According to derived from a search for surface states (r2SCAN), Y2Si3O9 (P6_3/mcm, No. 193) (remark: may differ on a face or cut of like energy) has a fraction of the bulk semilocal band gap retained at the surface of 88 %.

At the an optimally tuned hybrid with spin-orbit coupling level, AcWN3 (P4_1, No. 76) shows a calculated E_gap of 1.37 eV.

At the r2SCAN meta-GGA level, Mg2ScO2(BO3) (Pbam) shows a shear modulus of 91 GPa and a Young modulus of 230 GPa.

According to r2SCAN meta-GGA, Re2FeNi12Rh8B6 (Fm-3m, No. 225) has a ρ_calc of 10.60 g cm⁻³, an E_compound − E_competing phases of 24 meV/atom, a cohesion energy of 5.62 eV per atom and a density of states at the Fermi energy of 0.63 per eV per atom.

At the r2SCAN meta-GGA level, the (110) surface of Ruddlesden-Popper Sr2HfO4 (I4/mmm) shows an E_surf of 1.07 J m-2.

At the r2SCAN meta-GGA level, K2CuNbOTe3 (P2_1/c, No. 14) shows a ρ_calc of 4.20 g cm⁻³, an E_compound − E_competing phases of 33 meV/atom and a cohesion energy of 3.86 eV per atom.

At the r2SCAN+rVV10 level, Y2Mg2Si2Te(0001) surface (R-3m, No. 166) shows an E_surf of 0.87 J m-2.

At the r2SCAN meta-GGA level, LiTa6Nb12C15S6 (P-31m) shows an atomic volume of 13.0 A^3/atom.

According to r2SCAN+rVV10, Zr7Te6 (Immm, No. 71) has a ΔE_f of -0.95 eV per atom.

At the r2SCAN meta-GGA level, AgIrO3 (F-43m, No. 216) shows a shear modulus of 68 GPa and a Young modulus of 180 GPa.

At the r2SCAN+rVV10 level, Na2Sr4Be5Si5 (R3m) shows an atomic volume of 21.0 A^3/atom.

At the r2SCAN+rVV10 level, Ca2AsI (R-3m, No. 166) shows a magnetic moment per atom of 0.00 μB/atom.